Calculations on UH8C6O6 (space group P-1) with time-dependent r²SCAN yield an energy loss at the strongest EEL peak by time-dependent density functional theory of 22.4 eV.